Compound & Symmetry & System & Functional & Remark & Result \\
\hline
orthorhombic MnFeB₂ (010) surface & Amm2, no. 38 & 8.7 Å thick & LDA & - & density of states within about 0.2 eV of the Fermi level 0.563 states/eV per atom; spin polarisation near the Fermi level -23.15 %; largest spin moment on one atom 3.463 μB \\
rhombohedral Ti₃AgTe₆ & R3̄, no. 148 & - & GGA-PBEsol & - & density of states within about 0.2 eV of the Fermi level 0.620 states/eV per atom; shear modulus (Hill average) 24.06 GPa; Young's modulus (Hill average) 60.87 GPa; elastic constant C11 90.28 GPa; elastic constant C12 33.12 GPa; elastic constant C13 27.93 GPa \\
Ti5In & Amm2 & (010) surface, 8.8 Å film & LDA & - & density of states within about 0.2 eV of the Fermi level 1.511 states/eV per atom \\
tetragonal CaCu₂As₂ & P4/nmm, no. 129 & - & HSE & - & density of states within about 0.2 eV of the Fermi level 0.231 states/eV per atom \\
tetragonal Ba₂SnBi₂ (100) surface & P4/mbm, no. 127 & 12.6 Å thick & GGA-PBEsol & doubtful & density of states within about 0.2 eV of the Fermi level 0.396 states/eV per atom \\
tetragonal YbPb (101) surface & P4/mmm, no. 123 & 8.3 Å thick & HSE & doubtful & density of states within about 0.2 eV of the Fermi level 0.320 states/eV per atom \\
CaLa4Ag5 & P4/mmm & (110) surface, 7.8 Å film & HSE & - & density of states within about 0.2 eV of the Fermi level 0.740 states/eV per atom \\
Sr₄RhAg & - & thin film exposing the (010) face, around 14 Å in thickness, indices relative to the ordered structure's axes, outermost Sr exchanged for La & HSE & - & density of states within about 0.2 eV of the Fermi level 0.716 states/eV per atom \\
tetragonal U₂Co₂In & P4/mbm, no. 127 & - & HSE03 & - & density of states within about 0.2 eV of the Fermi level 0.719 states/eV per atom \\
hexagonal Mg₂PdAl (0001) surface & P6₃/mmc, no. 194 & 8.6 Å thick & GGA-PBEsol & - & density of states within about 0.2 eV of the Fermi level 0.302 states/eV per atom \\
monoclinic Ta₅Pt (100) surface & C2/m, no. 12 & 9.6 Å thick & SG4 & doubtful: the cells may differ in a second way, such as a distortion that only some of them made, so their differences needn't come from the stated change & density of states within about 0.2 eV of the Fermi level 1.178 states/eV per atom \\
NiAgAl2 & P4/mmm & (110) surface, 12.3 Å film & HSE & - & density of states within about 0.2 eV of the Fermi level 0.206 states/eV per atom \\
tetragonal RhPt₅Pd₄ (110) surface & P4/mmm, no. 123 & 3.9 Å thick & GGA-PBEsol & - & density of states within about 0.2 eV of the Fermi level 1.686 states/eV per atom \\
rhombohedral Ir₂PdSn₄ & R3̄m, no. 166 & - & HSE & - & density of states within about 0.2 eV of the Fermi level 0.344 states/eV per atom \\
tetragonal YAu₂Ga₂ & I4/mmm, no. 139 & - & optB86b-vdW & - & density of states within about 0.2 eV of the Fermi level 0.457 states/eV per atom \\
tetragonal ThCo₂P₂ (100) surface & P4/nmm, no. 129 & 8.0 Å thick & r²SCAN & - & density of states within about 0.2 eV of the Fermi level 0.544 states/eV per atom; spin polarisation near the Fermi level 31.00 %; largest spin moment on one atom 0.656 μB \\
orthorhombic ZrCuSi (001) surface & Pnma, no. 62 & 14.4 Å thick & vdW-DF3-opt2 & - & density of states within about 0.2 eV of the Fermi level 0.673 states/eV per atom \\
tetragonal CaRhGeSi₂ & I4mm, no. 107 & - & r²SCAN & - & density of states within about 0.2 eV of the Fermi level 0.377 states/eV per atom \\
wurtzite MnTe & P63mc & (11-20) surface, 8.9 Å film & LDA & not the ground state & density of states within about 0.2 eV of the Fermi level 0.580 states/eV per atom; spin polarisation near the Fermi level -59.58 %; largest spin moment on one atom 4.242 μB \\
FeIr2Pt & I-4m2 & - & BLYP & - & density of states within about 0.2 eV of the Fermi level 0.993 states/eV per atom; mean Fermi velocity 3.168 10⁵ m/s; spin polarisation near the Fermi level -14.96 %; largest spin moment on one atom 2.858 μB \\
trigonal NbMoN (112̄0) surface & P3m1, no. 156 & 7.7 Å thick & MS0 & - & density of states within about 0.2 eV of the Fermi level 0.653 states/eV per atom \\
Ca3Pd2Ga3Ge & P-62m & (10-10) surface, 12.6 Å film & LDA & - & density of states within about 0.2 eV of the Fermi level 0.396 states/eV per atom \\
Zr3Au2Zn4 & C2/m & - & HISS & - & density of states within about 0.2 eV of the Fermi level 0.529 states/eV per atom \\
TiIrAu & - & (100) film, about 13 Å thick (on the ordered crystal's own axes), with Ag for the outermost Au & LDA & - & density of states within about 0.2 eV of the Fermi level 0.675 states/eV per atom \\